Calculated properties

Calculations on a (100) slab of tetragonal Sc2S2Se (I-4m2) (thickness t = 7.6 Å) with r2SCAN yield an EA of 5.31 eV.
Calculations on a (10-10) slab of wurtzite CdTe (thickness t = 16.2 Å) with PBEsol+D3(BJ) yield an EA of 4.34 eV. When CdTe (F-43m) is measured, the electron affinity is 4.28 eV (p-type).
Calculations on a (11-20) slab of rhombohedral SnCdTe2 (R-3m) (thickness t = 8.7 Å) with WC yield an EA of 4.29 eV.
Calculations on a sheet of MnBi2Te4 (R-3m) (1 layer) with optB88-vdW yield an EA of 4.17 eV.